We ran LAK on r2SCAN geometries on an O atom (bonded to 2 In and 2 Zn at 1.91 to 2.29 Å) in amorphous InGaZnO4 of low density (5.53 g/cm³) (defect-free, quenched sample 1) (remark: such values missed their lab check; a learned potential made the glass) and found that its ¹⁷O quadrupole coupling constant (C_Q) is -1.89 MHz.